Relaxed structures from a DFT study of these cases:
- interstitial O in Al3Ta (I4/mmm)
- interstitial O next to a vacancy of Ta in Al3Ta (I4/mmm)
- interstitial O next to a vacancy of Al in Al3Ta (I4/mmm)

They can include metastable forms and reference structures, such as a clean host or a free molecule. Learned potentials proposed many of the starting structures, and made any amorphous part.

A periodic cell (Al191OTa64), relaxed in r2SCAN:
256
Lattice="0 0 -17.0105 15.3416 0 -8.5053 0 -15.3416 -8.5053" pbc="T T T"
Ta 13.424 -13.428 -29.773
Al 15.339 -7.669 -29.764
Al 7.666 -13.422 -27.639
Al 11.5 -13.427 -27.64
Al 9.586 -11.503 -27.64
Al 13.424 -11.505 -27.642
Al 11.508 -9.587 -27.642
Al 13.424 -7.666 -27.642
Al 15.333 -5.744 -27.636
Ta 0.125 -15.324 -25.537
Al 5.755 -13.422 -25.512
Al 9.587 -13.424 -25.514
Al 13.424 -13.425 -25.516
Ta 7.671 -11.502 -25.515
Ta 11.507 -11.506 -25.52
Al 9.592 -9.584 -25.516
Al 13.424 -9.584 -25.516
Ta 11.512 -7.67 -25.517
Ta 15.336 -7.67 -25.517
Al 13.424 -5.71 -25.518
Al 13.424 -3.78 -23.469
Al 0.061 -13.4 -23.364
Al 3.846 -13.422 -23.388
Al 7.672 -13.422 -23.388
Al 11.505 -13.425 -23.395
Al 1.933 -11.495 -23.388
Al 5.755 -11.501 -23.39
Al 9.589 -11.505 -23.392
Al 13.424 -11.507 -23.395
Al 3.839 -9.583 -23.39
Al 7.673 -9.584 -23.391
Al 11.508 -9.586 -23.394
Al 15.34 -9.586 -23.394
Al 5.753 -7.67 -23.39
Al 9.594 -7.666 -23.391
Al 13.424 -7.663 -23.395
Al 7.667 -5.757 -23.39
Al 11.513 -5.741 -23.397
Al 15.335 -5.741 -23.397
Al 9.576 -3.846 -23.394
Al 11.464 -1.938 -23.414
Al 13.424 -0.024 -23.17
Ta 1.937 -13.416 -21.252
Ta 5.754 -13.42 -21.262
Ta 9.582 -13.416 -21.274
Ta 13.424 -13.419 -21.29
Al 0.006 -11.506 -21.264
Al 3.841 -11.499 -21.259
Al 7.67 -11.502 -21.266
Al 11.505 -11.505 -21.264
Ta 1.918 -9.586 -21.263
Ta 5.754 -9.584 -21.263
Ta 9.589 -9.587 -21.265
Ta 13.424 -9.586 -21.269
Al 3.833 -7.669 -21.262
Al 7.672 -7.672 -21.263
Al 11.508 -7.667 -21.27
Al 15.34 -7.667 -21.27
Ta 5.752 -5.758 -21.263
Ta 9.586 -5.757 -21.261
Ta 13.424 -5.75 -21.266
Al 3.835 -3.839 -21.262
Al 7.667 -3.842 -21.265
Al 11.503 -3.833 -21.297
Ta 5.752 -1.922 -21.262
Ta 9.571 -1.925 -21.254
Ta 13.424 -1.915 -21.28
Al 11.47 -0.003 -21.269
Al 13.424 -11.507 -19.16
Al 0.007 -13.427 -19.135
Al 3.84 -13.422 -19.133
Al 7.663 -13.422 -19.141
Al 11.501 -13.444 -19.137
Al 1.92 -11.503 -19.135
Al 5.753 -11.501 -19.136
Al 9.591 -11.508 -19.14
Al -0.001 -9.587 -19.137
Al 3.834 -9.583 -19.136
Al 7.672 -9.588 -19.137
Al 11.509 -9.59 -19.138
Al 15.339 -9.59 -19.138
Al 1.912 -7.667 -19.137
Al 5.753 -7.67 -19.137
Al 9.593 -7.671 -19.137
Al 13.424 -7.669 -19.14
Al 3.834 -5.753 -19.137
Al 7.673 -5.756 -19.136
Al 11.509 -5.751 -19.142
Al 15.339 -5.751 -19.142
Al 1.915 -3.833 -19.133
Al 5.755 -3.841 -19.136
Al 9.589 -3.839 -19.139
Al 13.424 -3.838 -19.144
Al 3.845 -1.924 -19.139
Al 7.669 -1.922 -19.134
Al 11.5 -1.92 -19.139
Al 5.753 -0.002 -19.134
Al 9.58 -0.002 -19.132
Al 13.424 -0.004 -19.137
Al 13.424 -13.466 -17.145
Ta 11.381 -15.324 -17.031
Al 1.919 -13.424 -17.009
Al 5.751 -13.422 -17.007
Al 9.562 -13.414 -17.024
Ta 0 -11.506 -17.015
Ta 3.835 -11.502 -17.01
Ta 7.663 -11.498 -17.011
Ta 11.515 -11.522 -17.009
Ta 15.333 -11.522 -17.009
Al 1.914 -9.584 -17.01
Al 5.751 -9.584 -17.012
Al 9.594 -9.593 -17.013
Al 13.424 -9.601 -17.016
Ta 3.835 -7.671 -17.011
Ta 7.674 -7.673 -17.01
Ta 11.509 -7.675 -17.011
Ta 15.339 -7.675 -17.011
Al 1.915 -5.751 -17.013
Al 5.756 -5.757 -17.012
Al 9.594 -5.755 -17.009
Al 13.424 -5.755 -17.009
Ta 0.036 -3.856 -17.008
Ta 3.847 -3.84 -17.011
Ta 7.673 -3.841 -17.009
Ta 11.508 -3.836 -17.012
Ta 15.34 -3.836 -17.012
Al 1.919 -1.934 -17.03
Al 5.758 -1.922 -17.008
Al 9.588 -1.921 -17.008
Al 13.424 -1.92 -17.01
Ta 3.853 -0.007 -17.005
Ta 7.671 -0.001 -17.009
Ta 11.505 -0.002 -17.017
O 13.424 -15.198 -16.422
Al 0.001 -13.425 -14.89
Al 3.834 -13.422 -14.883
Al 7.66 -13.422 -14.883
Al 11.445 -13.4 -14.859
Al 1.918 -11.505 -14.886
Al 5.751 -11.501 -14.884
Al 9.573 -11.495 -14.883
Al 13.424 -11.54 -14.898
Al 3.833 -9.584 -14.886
Al 7.667 -9.583 -14.885
Al 11.513 -9.597 -14.885
Al 15.335 -9.597 -14.885
Al 1.912 -7.666 -14.886
Al 5.753 -7.67 -14.885
Al 9.595 -7.673 -14.885
Al 13.424 -7.672 -14.884
Al 3.84 -5.757 -14.885
Al 7.676 -5.755 -14.884
Al 11.509 -5.75 -14.88
Al 15.338 -5.75 -14.88
Al 1.931 -3.846 -14.889
Al 5.756 -3.84 -14.884
Al 9.593 -3.836 -14.879
Al 13.424 -3.834 -14.876
Al 0.042 -1.938 -14.909
Al 3.842 -1.922 -14.885
Al 7.674 -1.921 -14.882
Al 11.506 -1.921 -14.882
Al 1.931 -0.002 -14.88
Al 5.756 -0.002 -14.883
Al 9.587 -0.002 -14.884
Al 13.424 -0.002 -14.891
Ta 1.924 -13.416 -12.769
Ta 5.752 -13.42 -12.757
Al 0.001 -11.505 -12.759
Al 3.837 -11.502 -12.761
Al 7.665 -11.499 -12.754
Al 11.5 -11.506 -12.759
Ta 1.917 -9.587 -12.759
Ta 5.752 -9.584 -12.758
Ta 9.588 -9.586 -12.758
Ta 13.424 -9.592 -12.76
Al 3.834 -7.672 -12.757
Al 7.673 -7.669 -12.757
Al 11.509 -7.669 -12.753
Ta 1.921 -5.757 -12.755
Ta 5.754 -5.758 -12.758
Ta 9.589 -5.754 -12.76
Ta 13.424 -5.754 -12.76
Al 0.003 -3.833 -12.792
Al 3.84 -3.842 -12.76
Al 7.672 -3.839 -12.756
Ta 5.754 -1.922 -12.757
Ta 9.583 -1.921 -12.763
Ta 13.424 -1.914 -12.756
Al 0.037 -0.003 -12.764
Al 3.844 -0.001 -12.76
Al 7.67 -0.001 -12.753
Al 11.502 -0.001 -12.758
Ta 9.569 -13.416 -12.746
Al 11.512 -3.829 -12.716
Al 15.336 -3.829 -12.716
Ta 1.935 -1.925 -12.748
Al 13.424 -0.02 -10.689
Al 0.005 -13.444 -10.632
Al 3.843 -13.422 -10.636
Al 1.915 -11.508 -10.634
Al 5.753 -11.501 -10.631
Al 3.834 -9.588 -10.632
Al 7.672 -9.583 -10.631
Al 1.914 -7.671 -10.632
Al 5.753 -7.67 -10.632
Al 9.594 -7.667 -10.632
Al 3.833 -5.756 -10.631
Al 7.672 -5.753 -10.632
Al 11.514 -5.744 -10.625
Al 1.917 -3.839 -10.634
Al 5.751 -3.841 -10.631
Al 9.591 -3.833 -10.627
Al 13.424 -3.791 -10.566
Al 0.007 -1.92 -10.633
Al 3.838 -1.922 -10.629
Al 7.662 -1.924 -10.634
Al 11.527 -1.903 -10.565
Al 15.321 -1.903 -10.565
Al 1.927 -0.002 -10.627
Al 5.753 -0.002 -10.629
Al 9.574 -0.005 -10.634
Al 1.945 -13.414 -8.518
Ta 3.843 -11.498 -8.505
Al 1.912 -9.593 -8.508
Al 5.755 -9.584 -8.507
Ta 3.832 -7.673 -8.505
Ta 7.671 -7.671 -8.505
Al 1.913 -5.755 -8.504
Al 5.75 -5.757 -8.506
Al 9.591 -5.751 -8.508
Ta 11.47 -3.856 -8.503
Ta 3.833 -3.841 -8.504
Ta 7.659 -3.84 -8.505
Al 1.919 -1.921 -8.503
Al 5.749 -1.922 -8.502
Al 9.587 -1.934 -8.525
Ta 0.001 -0.002 -8.511
Ta 3.836 -0.001 -8.504
Ta 7.653 -0.007 -8.5
Al 1.911 -7.673 -6.379
Al 3.83 -5.755 -6.379
Al 1.913 -3.836 -6.374
Al 5.75 -3.84 -6.379
Al 0 -1.921 -6.376
Al 3.832 -1.921 -6.377
Al 7.664 -1.922 -6.38
Al 1.919 -0.002 -6.379
Al 5.75 -0.002 -6.377
Al 9.575 -0.002 -6.374
Ta 1.917 -5.754 -4.255
Ta 1.923 -1.921 -4.258
Al 0.004 -0.001 -4.253
Al 7.663 -0.001 -4.254
Al 3.836 -0.001 -4.248
Al 1.932 -0.005 -2.128

A periodic cell (Al191OTa64), relaxed in r2SCAN:
256
Lattice="0 0 -17.0105 15.3416 0 -8.5053 0 -15.3416 -8.5053" pbc="T T T"
Al 13.428 -15.337 -31.882
Al 11.503 -15.338 -29.766
Ta 13.42 -13.418 -29.761
Al 13.421 -15.338 -27.637
Al 7.668 -13.424 -27.642
Al 11.505 -13.421 -27.64
Al 9.587 -11.506 -27.642
Al 13.425 -11.502 -27.642
Al 11.505 -9.589 -27.644
Al 13.412 -7.667 -27.647
Ta 0 -15.312 -25.46
Ta 11.498 -15.335 -25.521
Al 5.745 -13.428 -25.523
Al 9.585 -13.422 -25.515
Al 13.425 -13.421 -25.51
Ta 7.669 -11.507 -25.517
Ta 11.506 -11.503 -25.516
Al 9.59 -9.587 -25.519
Al 13.426 -9.582 -25.516
Ta 11.508 -7.67 -25.517
Al 13.422 -5.757 -25.477
Al 13.469 -1.9 -25.513
Al 1.913 -15.337 -23.377
Al 0 -13.427 -23.383
Al 3.834 -13.426 -23.389
Al 7.668 -13.425 -23.391
Al 11.508 -13.426 -23.389
Al 1.919 -11.509 -23.39
Al 5.753 -11.507 -23.392
Al 9.59 -11.508 -23.389
Al 13.429 -11.512 -23.388
Al 3.836 -9.59 -23.392
Al 7.673 -9.589 -23.391
Al 11.509 -9.592 -23.388
Al 5.756 -7.67 -23.392
Al 9.593 -7.669 -23.391
Al 13.423 -7.673 -23.381
Al 7.678 -5.752 -23.393
Al 11.509 -5.75 -23.383
Al 9.6 -3.83 -23.392
Al 13.432 -3.829 -23.352
Al 11.515 -1.914 -23.386
Al 0 -15.338 -21.253
Al 3.838 -15.338 -21.261
Al 11.502 -15.337 -21.259
Ta 1.922 -13.418 -21.256
Ta 5.755 -13.421 -21.263
Ta 9.586 -13.424 -21.264
Ta 13.434 -13.436 -21.268
Al 0 -11.506 -21.266
Al 3.838 -11.505 -21.265
Al 7.672 -11.506 -21.262
Al 11.512 -11.517 -21.257
Ta 1.921 -9.59 -21.268
Ta 5.755 -9.588 -21.265
Ta 9.59 -9.592 -21.263
Ta 13.425 -9.593 -21.263
Al 3.836 -7.668 -21.266
Al 7.672 -7.671 -21.263
Al 11.504 -7.676 -21.258
Ta 5.756 -5.754 -21.267
Ta 9.588 -5.754 -21.265
Al 7.672 -3.835 -21.266
Al 11.506 -3.834 -21.258
Ta 9.587 -1.918 -21.262
Ta 13.414 -5.764 -21.241
Ta 13.413 -1.909 -21.235
Al 0 -5.829 -19.207
Al 1.859 -3.707 -19.205
Al 1.92 -15.338 -19.131
Al 11.546 -13.465 -19.138
Al 0 -13.42 -19.133
Al 3.836 -13.421 -19.135
Al 7.674 -13.424 -19.137
Al 1.916 -11.502 -19.137
Al 5.755 -11.506 -19.137
Al 9.601 -11.519 -19.138
Al 13.43 -11.518 -19.14
Al 0 -9.576 -19.149
Al 3.836 -9.589 -19.139
Al 7.67 -9.589 -19.138
Al 11.507 -9.595 -19.136
Al 1.93 -7.667 -19.142
Al 5.741 -7.658 -19.14
Al 9.586 -7.672 -19.137
Al 13.422 -7.674 -19.134
Al 7.663 -5.75 -19.139
Al 11.504 -5.755 -19.135
Al 3.786 -5.721 -19.141
Al 5.736 -3.831 -19.147
Al 9.585 -3.835 -19.137
Al 13.422 -3.835 -19.131
Al 3.815 -1.903 -19.144
Al 7.665 -1.919 -19.138
Al 11.504 -1.915 -19.134
Al 5.75 -0.001 -19.137
Al 9.586 0.001 -19.135
O 0 -3.961 -18.944
Ta 0 -15.336 -17.019
Ta 3.843 -15.335 -17.016
Al 1.916 -13.421 -17.005
Al 5.756 -13.422 -17.01
Al 9.596 -13.428 -17.018
Al 13.423 -13.43 -17.023
Ta 0 -11.495 -17.014
Ta 3.836 -11.503 -17.011
Ta 7.672 -11.507 -17.012
Ta 11.507 -11.509 -17.012
Al 1.916 -9.582 -17.011
Al 5.752 -9.587 -17.013
Al 9.587 -9.59 -17.014
Al 13.424 -9.594 -17.015
Ta 0 -7.655 -17.021
Ta 3.833 -7.67 -17.012
Ta 7.664 -7.669 -17.013
Ta 11.502 -7.674 -17.011
Al 1.92 -5.757 -16.972
Al 9.581 -5.754 -17.014
Al 13.423 -5.754 -17.009
Al 5.735 -5.744 -17.021
Ta 3.8 -3.822 -17.023
Ta 7.658 -3.835 -17.015
Ta 11.495 -3.839 -17.02
Al 1.873 -1.9 -17.007
Al 5.739 -1.919 -17.016
Al 9.582 -1.917 -17.012
Al 13.421 -1.916 -17.007
Ta 3.832 -0.005 -17.004
Ta 7.666 0 -17.012
Ta 0 -3.843 -16.82
Al 0 -13.437 -14.88
Al 3.833 -13.426 -14.884
Al 7.673 -13.425 -14.886
Al 11.508 -13.426 -14.884
Al 1.913 -11.512 -14.883
Al 5.752 -11.508 -14.884
Al 9.589 -11.507 -14.886
Al 13.423 -11.509 -14.885
Al 0 -9.587 -14.882
Al 3.833 -9.592 -14.883
Al 7.669 -9.589 -14.886
Al 11.505 -9.59 -14.886
Al 1.918 -7.673 -14.875
Al 5.749 -7.669 -14.885
Al 9.585 -7.67 -14.887
Al 13.425 -7.672 -14.893
Al 3.833 -5.75 -14.878
Al 7.664 -5.752 -14.887
Al 11.502 -5.752 -14.893
Al 5.741 -3.83 -14.887
Al 9.581 -3.835 -14.892
Al 13.421 -3.829 -14.9
Al 3.826 -1.914 -14.88
Al 7.665 -1.916 -14.886
Al 11.499 -1.916 -14.896
Al 5.747 -0.003 -14.885
Al 9.585 0.001 -14.886
Al 13.425 -0.004 -14.888
Al 0 -5.752 -14.842
Al 1.91 -3.829 -14.847
Al 0 -1.911 -14.842
Al 3.84 -15.337 -12.754
Ta 1.907 -13.436 -12.763
Ta 5.755 -13.424 -12.759
Ta 9.586 -13.421 -12.758
Al 0 -11.517 -12.754
Al 3.829 -11.517 -12.752
Al 7.669 -11.506 -12.757
Al 11.504 -11.505 -12.76
Ta 1.917 -9.593 -12.757
Ta 5.752 -9.592 -12.758
Ta 9.587 -9.588 -12.76
Ta 13.421 -9.59 -12.762
Al 3.838 -7.676 -12.753
Al 7.67 -7.671 -12.758
Al 11.506 -7.668 -12.761
Ta 5.753 -5.754 -12.759
Ta 9.585 -5.754 -12.762
Ta 13.421 -5.757 -12.78
Al 3.836 -3.834 -12.753
Al 7.67 -3.835 -12.76
Al 11.495 -3.837 -12.784
Ta 5.755 -1.918 -12.757
Ta 9.58 -1.915 -12.762
Ta 13.366 -1.916 -12.827
Al 7.67 0.001 -12.76
Al 0 -7.674 -12.749
Ta 1.927 -5.764 -12.735
Al 0 -3.833 -12.75
Ta 1.928 -1.909 -12.729
Al 13.482 -3.707 -10.7
Al 0 -13.462 -10.631
Al 3.796 -13.465 -10.633
Al 1.912 -11.518 -10.634
Al 5.741 -11.519 -10.632
Al 0 -9.595 -10.63
Al 3.834 -9.595 -10.631
Al 7.672 -9.589 -10.632
Al 1.92 -7.674 -10.629
Al 5.756 -7.672 -10.631
Al 9.601 -7.658 -10.635
Al 0 -5.755 -10.626
Al 3.838 -5.755 -10.629
Al 7.678 -5.75 -10.634
Al 11.555 -5.721 -10.636
Al 1.92 -3.835 -10.626
Al 5.757 -3.835 -10.631
Al 9.606 -3.831 -10.642
Al 0 -1.915 -10.625
Al 3.838 -1.915 -10.629
Al 7.677 -1.919 -10.633
Al 11.527 -1.903 -10.639
Al 13.532 -0.125 -10.628
Al 5.756 0.001 -10.63
Al 9.591 -0.001 -10.632
Al 1.918 -13.43 -8.517
Ta 0 -11.511 -8.507
Ta 3.834 -11.509 -8.507
Al 1.918 -9.594 -8.509
Al 5.755 -9.59 -8.508
Ta 0 -7.678 -8.51
Ta 3.839 -7.674 -8.506
Ta 7.677 -7.669 -8.508
Al 1.919 -5.754 -8.504
Al 5.761 -5.754 -8.509
Al 9.607 -5.744 -8.516
Ta 0 -3.837 -8.519
Ta 3.846 -3.839 -8.515
Ta 7.683 -3.835 -8.509
Ta 11.541 -3.822 -8.517
Al 1.92 -1.916 -8.502
Al 5.759 -1.917 -8.507
Al 9.603 -1.919 -8.511
Ta 7.676 0 -8.507
Ta 11.509 -0.005 -8.499
Al 0 -9.596 -6.387
Al 1.917 -7.672 -6.388
Al 3.84 -5.752 -6.387
Al 0 -5.741 -6.389
Al 1.921 -3.829 -6.395
Al 5.761 -3.835 -6.387
Al 0 -1.915 -6.386
Al 3.842 -1.916 -6.39
Al 7.676 -1.916 -6.381
Al 1.916 -0.004 -6.382
Al 5.756 0.001 -6.381
Al 9.594 -0.003 -6.38
Al 0 -7.677 -4.298
Ta 1.92 -5.757 -4.275
Al 0 -3.768 -4.25
Al 3.846 -3.837 -4.278
Ta 1.976 -1.916 -4.322
Ta 5.761 -1.915 -4.257
Al 7.672 0.001 -4.254
Al 0 -0.073 -4.202
Al 1.809 -0.125 -2.122
